Calculated properties

When HfTi2C [Cmmm] is calculated with MVS, the density of states within about 0.2 eV of the Fermi level is 0.628 states/eV per atom and the mean Fermi velocity is 3.296 10⁵ m/s. We ran MACE-MPA-0 (machine-learned potential) on Y3Sc2GaN6 [C2/m] (remark: without LO-TO splitting) and found that its top optical phonon is 580 cm-1. We ran r²SCAN+D3(BJ) on PbCdBr2I2 [C2/m] (+2.25% shear strain between [010] and [001]) and found that its lowest optical phonon at the zone centre (negative if imaginary) is 32.85 cm⁻¹. When K2GeBr4 [C2/m] (-0.5% biaxial strain in the (001) plane) is calculated with HSE, the computed smallest direct gap is 3.403 eV. We ran r²SCAN on TaNi5 [Cmmm] (-1.5% biaxial strain in the (001) plane) (remark: without LO-TO splitting) and found that its top optical phonon is 285 cm-1. We ran PBEsol+DMFT on CoAgTe4 [P2/m] (at 1 GPa) and found that its largest lasting moment of a d shell in the paramagnet is 0.108 μB, its largest instantaneous moment of a d shell is 1.347 μB and its mass enhancement of the quasiparticles is 1.110. When Ni2CuAuSn8 [I4/mmm] is calculated with OFR2 (remark: doubtful: it includes the strain energy of another functional's geometry), the energy of mixing from NiCuSn4 and NiAuSn4 in the P4/mmm structure is 3.109 meV/atom. We ran r²SCAN on YAgSSe [Cmm2] and found that its volume is 23.2 Å³/atom. We ran PET-MAD-S 1.6 (machine-learned potential) on Ti2VPd [P42/mmc] and found that its volume is 15.2 Å³/atom. When Ga3N2P [I-4m2] is calculated with r²SCAN, the computed smallest direct gap is 0.380 eV. We ran GGA-PBEsol on SrZn2CdGa [I4mm] and found that its volume is 21.2 Å³/atom. When CaNb2O6 [C2/m] (+1% biaxial strain in the (001) plane, other dimensions held) is calculated with MACE-MPA-0 (machine-learned potential), the energy relative to the unstrained cell is 2.243 meV/atom and the mean in-plane stress, positive in tension is 2.460 GPa. We ran PBEsol+SOC on MoTeS4 [P2/m] (+1% biaxial strain in the (100) plane) and found that its density of states within about 0.2 eV of the Fermi level is 0.770 states/eV per atom and its largest spin moment on one atom is 0.002 μB. We ran HSE06+BSE on Ra2LaAsO6 [Fm-3m] (remark: doubtful) and found that its binding energy of the lowest direct exciton is 0.740 eV and its refractive index at 589 nm with excitons is 2.107. When Ti2Se3 [R-3c] (-0.5% biaxial strain in the (0001) plane) is calculated with HSE, the energy relative to the unstrained cell is 0.409 meV/atom and the mean in-plane stress, positive in tension is -0.622 GPa. We ran PBE0 on NaRhS2 [P-3m1] (+2% uniaxial strain along [11-20], other dimensions held) and found that its computed smallest direct gap is 2.946 eV.